First-principles data

Calculations on an ordered monolayer of the phosphonic acid C6H7O3P (R-PO(OH)2 → RPO3H* + H*, R = phenyl, H* on a surface anion) on bare monoclinic HfO2(001) substrate (areal density 2.53 nm⁻², 2-molecule supercell) with rev-vdW-DF2 (remark: this kind of calculation missed its lab check; such changes were mostly too negative; protons moved, so the layer isn't quite the equation's product; includes a rearrangement of the surface) yield a coating-induced vacuum level shift without band bending of -2.33 eV.
With optB88-vdW on rev-vdW-DF2 geometries, we obtain for an ordered monolayer of the amine C6H7N (R-NH2 → RNH2*, R = phenyl) on bare Co(0001) substrate (areal density 4.76 nm⁻², 2-molecule supercell) (remark: this kind of calculation missed its lab check; such changes were mostly too negative; noisy by about 0.05 eV) a work function change upon coating of -2.29 eV.
With optB88-vdW on rev-vdW-DF2 geometries, we obtain for an ordered monolayer of the carboxylic acid C7H6O2 (R-COOH → RCOO* + H*, R = phenyl, H* on a surface anion) on bare monoclinic ZrO2(-111) substrate (areal density 2.25 nm⁻², 1-molecule supercell) (remark: this kind of calculation missed its lab check; such changes were mostly too negative) a coating-induced vacuum level shift without band bending of -0.93 eV.
Calculations on an ordered monolayer of the carboxylic acid C3H6O2 (R-COOH → RCOO* + ½ H2, R = ethyl) on bare Cu(100) (3.94 molecules per nm², 1 per cell) with r²SCAN+rVV10 on rev-vdW-DF2 geometries (remark: this kind of calculation missed its lab check; such changes were mostly too negative) yield a work function change upon coating of -1.12 eV.
Calculations on an ordered monolayer of the thiol C10H5F17S (R-SH → RS* + H*, R = 1H,1H,2H,2H-perfluorodecyl, H* on a surface anion) on pristine (101) face of TiO2 in the anatase structure (areal density 2.58 nm⁻², 1-molecule supercell) with r²SCAN+rVV10 on rev-vdW-DF2 geometries (remark: this kind of calculation missed its lab check; such changes were mostly too negative; protons moved, so the layer isn't quite the equation's product) yield a coating-induced vacuum level shift without band bending of -0.64 eV.
With optB88-vdW on rev-vdW-DF2 geometries, we obtain for an ordered monolayer of the silanetriol C12H28O3Si (O-H* + R-Si(OH)3 → O-Si(OH)2R* + H2O, R = dodecyl) on α-quartz SiO2(0001) with 9.7 geminal silanols per nm² (4.87 molecules per nm², 1 per cell) (remark: this kind of calculation missed its lab check; such changes were mostly too negative; the silanes aren't cross-linked; includes a rearrangement of the surface) a coating-induced vacuum level shift without band bending of -1.52 eV.
With rev-vdW-DF2, we obtain for an ordered monolayer of the thiol C8H18S (R-SH → RS* + ½ H2, R = octyl) on bare Mo(110) substrate (areal density 4.09 nm⁻², 2-molecule supercell) (remark: this kind of calculation missed its lab check; such changes were mostly too negative) a work function change upon coating of -1.96 eV.
With BEEF-vdW on rev-vdW-DF2 geometries, we obtain for an ordered monolayer of the phosphonic acid C8H19O3P (R-PO(OH)2 → RPO3H* + ½ H2, R = octyl) on bare Ru(0001) (4.54 molecules per nm², 2 per cell) (remark: this kind of calculation missed its lab check; such changes were mostly too negative) a work function change upon coating of -2.49 eV.
With rev-vdW-DF2, we obtain for an ordered monolayer of the carboxylic acid C12H24O2 (R-COOH → RCOO* + ½ H2, R = undecyl) on bare W(110) substrate (areal density 3.54 nm⁻², 1-molecule supercell) (remark: this kind of calculation missed its lab check; such changes were mostly too negative; a carboxylate has bent over, and binds through its carbon too) a work function change upon coating of -1.06 eV.
With rev-vdW-DF2, we obtain for an ordered monolayer of the thiol C6H5F9S (R-SH → RS* + H*, R = 1H,1H,2H,2H-perfluorohexyl, H* on a surface anion) on clean (0001) facet of α-phase Al2O3 (areal density 2.56 nm⁻², 1-molecule supercell) (remark: this kind of calculation missed its lab check; such changes were mostly too negative) a coating-induced vacuum level shift without band bending of 0.16 eV.
Calculations on an ordered monolayer of the phosphonic acid C12H27O3P (R-PO(OH)2 → RPO3* + H2, R = dodecyl) on bare Au(111) substrate (areal density 3.43 nm⁻², 1-molecule supercell) with rev-vdW-DF2 (remark: this kind of calculation missed its lab check; such changes were mostly too negative; without the herringbone reconstruction) yield a work function change upon coating of -0.08 eV.
With BEEF-vdW on rev-vdW-DF2 geometries, we obtain for an ordered monolayer of the carboxylic acid C7H5F9O2 (R-COOH → RCOO* + H*, R = 1H,1H,2H,2H-perfluorohexyl, H* on a surface anion) on uncoated Cu2O(111) substrate (areal density 2.15 nm⁻², 2-molecule supercell) (remark: this kind of calculation missed its lab check; such changes were mostly too negative; a non-stoichiometric surface may be more stable; protons moved, so the layer isn't quite the equation's product; includes a rearrangement of the surface) a coating-induced vacuum level shift without band bending of -0.36 eV.